DFT results

crystal & space group & functional & remark & result \\
\hline
HgMg$_4$S$_5$ & No. 160 & HSE & - & κ$_L$ along a at 300 K (HSE06, BTE) 11.04 W m-1 K-1; lattice thermal conductivity along the b axis at 300 K from the Boltzmann transport equation with HSE06 11.04 W m-1 K-1; c-axis lattice thermal conductivity at 300 K from the Boltzmann transport equation with HSE06 1.63 W m-1 K-1; phonon MFP at 50% of cumulative κ$_L$ at 300 K from the HSE06 Boltzmann transport equation 25.5 nm; isotopically pure mean κ$_L$ at 300 K (HSE06, BTE) 8.23 W m-1 K-1; proportion of heat-carrying phonon scattering due to 4-phonon interactions at 300 K (Peierls-Boltzmann equation, HSE06 hybrid functional) 17.0 % \\
nickel chlorate & No. 14 & HSE & without scattering by spins & κ$_L$ along a at 300 K (HSE06, BTE) 2.71 W m-1 K-1; lattice thermal conductivity along the b axis at 300 K from the Boltzmann transport equation with HSE06 1.34 W m-1 K-1; c-axis lattice thermal conductivity at 300 K from the Boltzmann transport equation with HSE06 1.95 W m-1 K-1; isotopically pure mean κ$_L$ at 300 K (HSE06, BTE) 2.00 W m-1 K-1; largest eigenvalue of the κ$_l$ tensor at 300 K (HSE06 + BTE) 2.74 W m-1 K-1 \\
Co4Cr2O9 & P321 & HSE & without scattering by spins & κ$_L$ along a at 300 K (HSE06, BTE) 59.01 W m-1 K-1; lattice thermal conductivity along the b axis at 300 K from the Boltzmann transport equation with HSE06 59.01 W m-1 K-1; c-axis lattice thermal conductivity at 300 K from the Boltzmann transport equation with HSE06 63.19 W m-1 K-1; isotopically pure mean κ$_L$ at 300 K (HSE06, BTE) 60.96 W m-1 K-1; largest eigenvalue of the κ$_l$ tensor at 300 K (HSE06 + BTE) 63.19 W m-1 K-1 \\
scandium aluminate & No. 160 & HSE & - & κ$_L$ along a at 300 K (HSE06, BTE) 23.00 W m-1 K-1; lattice thermal conductivity along the b axis at 300 K from the Boltzmann transport equation with HSE06 23.00 W m-1 K-1; c-axis lattice thermal conductivity at 300 K from the Boltzmann transport equation with HSE06 19.40 W m-1 K-1; phonon MFP at 50% of cumulative κ$_L$ at 300 K from the HSE06 Boltzmann transport equation 51.9 nm; isotopically pure mean κ$_L$ at 300 K (HSE06, BTE) 21.81 W m-1 K-1; proportion of heat-carrying phonon scattering due to 4-phonon interactions at 300 K (Peierls-Boltzmann equation, HSE06 hybrid functional) 3.6 % \\